Ge5 Si1 Sn6 (P3m1, trigonal), point defect Al$_{Ge}$ (site 2 of 5), 1 in every 15 substituted
functional: optB86b-vdW
remark: doubtful: it includes the strain energy of another functional's geometry
substitution energy: -0.33 eV